[DFT-r2SCAN] Ba on Si(001): areal energy density of the interface = -0.458 J/m2
[DFT-r2SCAN] Lu on a SiGe (110) substrate: areal energy density of the interface = -2.49 J/m2
[DFT-r2SCAN] Na on BeTe(110): areal energy density of the interface = -2.01 J/m2
[DFT-r2SCAN] V on InAs(001): areal energy density of the interface = -0.124 J/m2
[DFT-r2SCAN] RuO2 on a ZnS (001) substrate: areal energy density of the interface = 0.0944 J/m2
[DFT-r2SCAN] Sr on a Si (110) substrate: areal energy density of the interface = -0.309 J/m2
[DFT-r2SCAN] CoSi2 on a BP (001) substrate: areal energy density of the interface = 1.45 J/m2
[DFT-r2SCAN] ErAs on a ZnS (001) substrate: areal energy density of the interface = -0.667 J/m2
[DFT-r2SCAN] W on a CdSe (0001) substrate: areal energy density of the interface = 1.74 J/m2
[DFT-r2SCAN] WC on an InGaAs2 (001) substrate: areal energy density of the interface = 2.66 J/m2
[DFT-r2SCAN] NiSi on an InGaAs2 (110) substrate: areal energy density of the interface = 1.08 J/m2
[DFT-r2SCAN] K on a Ge (110) substrate: areal energy density of the interface = 0.168 J/m2
[DFT-r2SCAN] Pd2Si on a ZnS (001) substrate: areal energy density of the interface = 1.36 J/m2
[DFT-r2SCAN] Os on a BeTe (110) substrate: areal energy density of the interface = 2.33 J/m2
[DFT-r2SCAN] Ti on BAs(001): areal energy density of the interface = -1.09 J/m2
[DFT-r2SCAN] Ag on an AlAs (110) substrate: areal energy density of the interface = 1.00 J/m2